DFT results

Crystal	Symmetry	Case	Method	Remark	Work function [eV]
(010)-oriented monoclinic CoPdNi3 surface	Cm, no. 8	3.8 Å thick film	DFT (r2SCAN)	-	4.38
Mn4GeS8	-	(001)-oriented slab, thickness t ≈ 14 Å (ordered-cell indices)	optB88-vdW	-	4.99
LaYBiTe	R3m	(11-20) surface, 6.7 Å film	hybrid DFT (HSE06)	-	3.23
Y5Ir2	-	(001) film, about 7 Å thick, with Cu for the outermost Ir	DFT (r2SCAN)	-	3.23
Mg4ZnIn5	P-1	(100) surface, 10.1 Å film	r²SCAN+D3(BJ)-ATM	-	3.78
(001)-oriented B1 CrN surface	-	18.2 Å thick film	TM	not the ground state	3.73
(100)-oriented tetragonal Ir2CoZn surface	I-4m2, no. 119	5.5 Å thick film	DFT (r2SCAN)	-	5.09
(10-10)-oriented trigonal Mg3Y2Au4 surface	P-3m1, no. 164	4.1 Å thick film	MS0	-	3.11
WPt2Ni2	C2/m	(100) surface, 9.0 Å film	HSEsol	-	4.97
(001)-oriented tetragonal TiGa2 surface	I41/amd, no. 141	6.0 Å thick film	HSEsol	-	4.19
Au6Ag5Sn	-	(010)-oriented slab, ~9 Å thick ({11-20} of the parent hexagonal lattice)	DFT (PBEsol)	-	4.57
(10-10)-oriented rhombohedral CaAg2Ga surface	R-3m, no. 166	6.5 Å thick film	DFT (LDA)	-	3.63
TiF	-	bromine atom occupying a fluorine lattice site (BrF) in a sheet, 1 in every 18 substituted	DFT (LDA)	doubtful	4.48
(010)-oriented monoclinic Cu4ZnAl surface	C2/m, no. 12	3.5 Å thick film	r²SCAN+D3(BJ)	-	4.48
(110)-oriented cubic Li2PtAl surface	F-43m, no. 216	8.5 Å thick film	HSE12s	-	3.91
(110)-oriented tetragonal SnTe3 surface	P4/mmm, no. 123	15.7 Å thick film	MS-PBEl	doubtful	4.47